Simulation summary

pristine W(110), Al atom (bonded to 3 Cl, and to 3 W of the surface) of intact adsorbed AlCl3, adsorbate coverage of 0.88 per nm²
functional: r2SCAN ΔSCF on r2SCAN+rVV10 geometries
remark: not checked against measurements; at best metastable, as a reacted form is lower
work-function-corrected Al 2p3/2 binding energy shift vs. Al with 3 bonded Cl neighbours in AlCl3 vapour (Φ of the adsorbate-free surface added): -3.90 eV
aluminum 2p3/2 chemical shift (initial-state part, relative to aluminum bonded to 3 Cl in AlCl3 vapour, after adding the work function of the surface without adsorbates): -0.96 eV
final-state (FS) term of the Al 2p3/2 CLS (ref. Al bound to 3 Cl in AlCl3 gas, adsorbate-free surface WF added): -2.94 eV

amorphous oxide with a metal composition of In:Ga:Zn = 1:3:2, Zn atom (bonded to 4 O; 2.81 Å from the defect) at an O vacancy (charge 0; the missing O was bonded to 2 Ga and 1 Zn; nearest metals Ga at 1.7 Å, Ga at 1.7 Å, Zn at 2.8 Å, Ga at 3.2 Å and Ga at 3.3 Å)
functional: DFT-r2SCAN
remark: not checked against measurements; a learned potential made the glass; with the core hole its sign may differ
initial-state contribution to the Zn 1s binding energy shift from the average over Zn atoms in the defect-free film: 0.00 eV
initial-state contribution to the Zn 1s binding energy shift, referenced to the same atom with no defect present: 0.10 eV

FE Hf0.5Zr0.5O2(111) (Pca2_1) between (111)-oriented iridium plates with no voltage across them, 6 cation planes thick, ordered alloy, fcc Ir strained to fit the film, abrupt single-domain model, polarization counted from cubic fluorite, with 1/2 F added for each outermost cation at its top interface, polarized away from the top interface
functional: RPBE on r2SCAN+rVV10 geometries
remark: not checked against measurements
Δ(E_CBM − EF) at the top interface relative to the stoichiometric termination: 0.20 eV

4H-silicon carbide (P6_3mc), complex formed by B at the C position and S at the C position, ground-state configuration in each charge state
functional: DFT-HSE06
remark: not checked against measurements
change in defect formation energy at -1.5% volumetric strain under hydrostatic deformation, charge state +1, Fermi level at the VBM: 312 meV
change in defect formation energy at +1.5% volumetric strain under hydrostatic deformation, charge state +1, Fermi level at the VBM: -306 meV
E_form(ε_biax = -2%) − E_form(ε_biax = 0), (001) plane, q = +1, EF = EV: 861 meV
E_form(ε_biax = +2%) − E_form(ε_biax = 0), (001) plane, q = +1, EF = EV: -659 meV
ΔE_form (-1% strain, uniaxial stress ∥ [100], q = +1, EF at VBM, most stable orientation): 218 meV
ΔE_form (+1% strain, uniaxial stress ∥ [100], q = +1, EF at VBM, most stable orientation): -116 meV

bilayer of WSiGeN4 (N-Ge-N-W-N-Si-N from the bottom) on WSi2N4 in AbBcBbA AcCbCcA stacking, stacking order: bottom → top, anions: uppercase, in-plane lattices: strained to match
functional: HSE06-D3(BJ) on r2SCAN+rVV10 geometries
remark: not checked against measurements
potential step ΔV (upper minus lower vacuum): 557.9 mV

cubic boron nitride, complex formed by C at the N position and the B vacancy, charge -1, spin 1/2, about Cs symmetry, nucleus: B with 4 N at 1.50 to 1.58 Å, 1.5 Å from the atom with the most spin, mean of 2 alike
functional: DFT-HSE06
boron-11 quadrupole coupling constant (QCC): -0.64 MHz
EFG asymmetry parameter η: 0.27
local spin population from Voronoi analysis: -0.006 electrons
Ns↑ − Ns↓ in the atom's PAW sphere: -0.003 electrons
PAW-sphere p spin population of the atom: -0.009 electrons

single O atom inserted into amorphous Ru80P20, averaged over structural models
functional: r2SCAN on a learned potential's geometries
remark: a learned potential made the glass; too high, as those sites weren't relaxed in DFT
median relative site energy vs. the most stable site, other sites only: 1.40 eV

Ti on S's site in free-standing monolayer 1T-HfS2
functional: dielectric-dependent range-separated hybrid r2SCAN
remark: such values missed their lab check
ε(2+/1+) − Ev: 1.56 eV
Ec − ε(2+/1+): 1.49 eV
charge-state transition energy E(+2/+1) on the absolute vacuum scale: -5.93 eV
ε(1−/2−) − Ev: 3.14 eV
Ec − ε(1−/2−): -0.08 eV
charge-state transition energy E(-1/-2) on the absolute vacuum scale: -4.36 eV